{"compound": "LaZn2GaAl", "space_group": "Imm2", "system": "+0.5% biaxial strain in the (001) plane", "method": "MACE-MPA-0 (machine-learned potential)", "energy relative to the unstrained cell [meV/atom]": 0.301, "mean in-plane stress, positive in tension [GPa]": 0.479}
{"compound": "GaMgSiN3", "space_group": "Cc", "system": "ε_biax = +2% in the (001) plane", "method": "r²SCAN", "volume [Å³ per atom]": 11}
{"compound": "C2As2F12N2Te4", "space_group": "P21/c", "system": "at 4 GPa", "method": "rVV10", "mean electron mass [electron masses]": 0.88}
{"compound": "AlCo3", "space_group": "Pm-3m", "system": "spins parallel", "method": "vdW-DF2", "net moment [μB per atom]": 1.0}